When LuB2C2 [P4/mbm, no. 127] is calculated with DFT (r2SCAN), the C11 is 547 GPa, the C12 is 253 GPa, the C13 is 30.2 GPa, the C33 is 250 GPa, the C44 is 86.6 GPa and the C66 is 177 GPa. When EuBa3Br4F4 [P4mm, no. 99] is calculated with r2SCAN+rVV10 shifted to the HSE06 gap, the zero-frequency electronic refractive index is 1.74, the optical permittivity ε_opt is 3.01, the refractive index at a wavelength of 589 nm is 1.76, the optical anisotropy Δn in the long-wavelength limit is 0.014, the Δn(589 nm) is 0.015 and the Abbe number (ν_d) is 48. When MnMgSi2O6 [Pbca, no. 61] is calculated with r2SCAN+U shifted to the HSE06 gap, the E_onset (direct absorption, α = 1/μm) is 5.83 eV, the calculated onset energy in excess of the band gap E_g is 1.02 eV, the E_onset (direct absorption, α = 10/μm) is 7.32 eV, the direct optical absorption coefficient α at λ = 589 nm is 0.00 per μm and the theoretical maximum power conversion efficiency of a 0.5 μm thick solar cell from direct absorption is 0.0 %. When Cu2BaH4 [Cc, no. 9] is calculated with r2SCAN + spin-orbit coupling, the VB spin splitting is 33 meV and the spin-orbit-induced spin splitting in the conduction band is 3 meV. When NbHfO4 [P21/c, no. 14] is calculated with DFT (r2SCAN), the ω_p is 0.43 eV, the square root of the mean-square Fermi velocity is 0.98 ×10⁵ m/s, the product of resistivity and mean free path is 315 ×10⁻¹⁶ Ω m², the ω_p,min is 0.09 eV, the largest principal value of ω_p is 0.62 eV and the resistivity–mean free path product along the best axis is 169 ×10⁻¹⁶ Ω m². We ran r2SCAN+rVV10 on AsTe3 [Cmmm] and found that its average QTAIM atomic volume of As is 23.5 Å^3 and its average QTAIM atomic volume of Te is 30.2 Å^3. We ran DFT (r2SCAN) on ZnPtZrMg [F-43m, no. 216] and found that its L* (CIELAB colour) is 76, its CIE a* is -5, its CIELAB b* is 7 and its chroma C* is 8. When Cs3Pm3PaS8 [R-3m] is calculated with r2SCAN+rVV10, the atomic volume is 32.2 Å^3/atom. When Al4In3MgSr2 [P-4m2, no. 115] is calculated with DFT (r2SCAN), the minimum indium–aluminum bond distance d_min is 2.69 angstrom, the minimum magnesium–aluminum bond distance d_min is 2.82 angstrom and the minimum strontium–indium bond distance d_min is 3.51 angstrom. We ran DFT (r2SCAN) on Ca10As6O24Se [P-3, no. 147] and found that its energy above the convex hull is 0.0 meV per atom, its E_coh per atom is 5.16 eV atom⁻¹ and its ρ is 3.79 g/cm3. When Ca2MgPd3 [R-3m] is calculated with DFT (r2SCAN), the number of electrons in occupied 4d states per Pd atom is 9.6 and the mean energy of the filled palladium 4d states measured from the Fermi level is -2.97 eV. We ran r2SCAN+rVV10 on Ag2PoAt [P-1] and found that its ρλ along the worst axis is 448 ×10⁻¹⁶ Ω m². We ran r2SCAN+rVV10 on TaAg2Br8 [P2/m, no. 10] and found that its formation energy from the elements is -0.69 eV atom⁻¹. When barium borophosphate (BaBPO5) [P3221, no. 154] is calculated with r2SCAN shifted to the HSE06 gap, the zero-frequency electronic refractive index is 1.65, the optical permittivity ε_opt is 2.72, the refractive index at a wavelength of 589 nm is 1.66, the optical anisotropy Δn in the long-wavelength limit is 0.017, the Δn(589 nm) is 0.018 and the Abbe number (ν_d) is 83. When RbCaRuCl6 [P312] is calculated with r2SCAN+rVV10, the maximum sphere-projected spin moment is 0.75 μ_B. When SnAlSc4N2 [P-6m2, no. 187] is calculated with DFT (r2SCAN), the scandium 3d density of states at the Fermi energy per eV per scandium atom is 0.68, the aluminum 3p density of states at the Fermi energy per eV per aluminum atom is 0.31, the tin 5s density of states at the Fermi energy per eV per tin atom is 0.019, the tin 5p density of states at the Fermi energy per eV per tin atom is 0.15 and the nitrogen 2p density of states at the Fermi energy per eV per nitrogen atom is 0.026. We ran DFT (r2SCAN) on Rh3V12Si [Pmmm, no. 47] and found that its calculated E_g is 0.00 eV. When Sn7Ni2Ce3 [Cmmm, no. 65] is calculated with DFT (r2SCAN), the average QTAIM atomic volume of Ce is 22.9 Å^3, the average QTAIM atomic volume of Ni is 16.2 Å^3 and the average QTAIM atomic volume of Sn is 27.0 Å^3. We ran r2SCAN+rVV10 on AcTlS2 [R-3m, no. 166] and found that its VB1–VB2 splitting is 1.00 eV. When Ga2Rh4NiCr [P4/mmm, no. 123] is calculated with DFT (r2SCAN), the slope of ln(magnetic moment) vs. ln(volume) is 0.66 and the B is 216 GPa. We ran DFT (r2SCAN) on Ga5MgCa6 [Cmmm, no. 65] and found that its incompressibility is 39 GPa. We ran DFT (r2SCAN) on AgAu4Zn3 [I4/mmm] and found that its minimum gold–zinc bond distance d_min is 2.70 angstrom and its minimum silver–gold bond distance d_min is 2.85 angstrom. We ran DFT (r2SCAN) on Al2PdIrSr [P4/nmm, no. 129] and found that its incompressibility is 104 GPa. When C2H6N8O4 [P-1, no. 2] is calculated with r2SCAN+rVV10 shifted to the HSE06 gap, the E_onset (direct absorption, α = 1/μm) is 3.89 eV, the calculated onset energy in excess of the band gap E_g is 0.04 eV, the E_onset (direct absorption, α = 10/μm) is 4.75 eV, the direct optical absorption coefficient α at λ = 589 nm is 0.00 per μm and the theoretical maximum power conversion efficiency of a 0.5 μm thick solar cell from direct absorption is 0.1 %. We ran DFT (r2SCAN) on HgRbCsF6 [P3m1, no. 156] and found that its average QTAIM atomic volume of Cs is 31.6 Å^3, its average QTAIM atomic volume of Rb is 25.8 Å^3, its average QTAIM atomic volume of Hg is 14.1 Å^3 and its average QTAIM atomic volume of F is 15.7 Å^3. When Hf4C2AsTe [P-6m2, no. 187] is calculated with DFT (r2SCAN), the EFG tensor eigenvalue V_zz for C is 0.13 ×10²¹ V/m², the η_Q(C) is 0.00, the EFG tensor eigenvalue V_zz for As is -1.45 ×10²¹ V/m², the η_Q(As) is 0.00, the unsigned quadrupole coupling constant (QCC) of As is 10.9 MHz and the position of the highest-frequency peak in the arsenic NQR spectrum is 5.46 MHz. We ran DFT (r2SCAN) on AlMoFe2 [Fm-3m, no. 225] and found that its average QTAIM charge of Fe is -0.74 e, its average QTAIM charge of Mo is 0.04 e and its average QTAIM charge of Al is 1.44 e. We ran r2SCAN+rVV10 on C26H20N2O8 [P-1, no. 2] and found that its VB1–VB2 splitting is 0.05 eV. When In5PdSc6 [Cmmm, no. 65] is calculated with DFT (r2SCAN), the atomic volume is 21.5 Å^3/atom. We ran r2SCAN+rVV10 on AuAlAt4 [I-4] and found that its VB1–VB2 splitting is 0.00 eV. We ran DFT (r2SCAN) on Rh9La3GeB2 [P-3m1, no. 164] (remark: metallic, and in good metals electrons carry most of the heat) and found that its Pugh's ratio B/G is 4.83, its speed of sound (longitudinal) is 4.62 km s⁻¹, its transverse acoustic velocity is 1.86 km s⁻¹, its v_m is 2.11 km s⁻¹, its Debye temperature is 246 K and its amorphous limit of the lattice thermal conductivity is 0.71 W m-1 K-1. When In3GeO6 [Cmc21, no. 36] is calculated with hybrid DFT (HSE06), the calculated band gap with SOC is 0.00 eV.